Crystal  Case  Functional  Remark  Shortest adsorbate–surface O–Ru distance (O of the adsorbate, Ru of the surface) [angstrom]  Shortest adsorbate–surface H–O distance (H of the adsorbate, O of the surface) [angstrom]  Shortest adsorbate–surface H–F distance (H of the adsorbate, F of the surface) [angstrom]  Largest O-H bond stretch on adsorption [%]  Q$_{Bader}$(adsorbate) [e]
bare Ru(0001) surface  H2O adsorbed on a full inhibitor layer of hexafluoroacetylacetone (enol) (bound by Hhfac → C5HO2F6* + ½ H2; 2.5 per nm²), 1.57 nm² periodic slab model  r²SCAN+rVV10  includes a rearrangement of the surface  2.16  1.57  2.14  5  0.09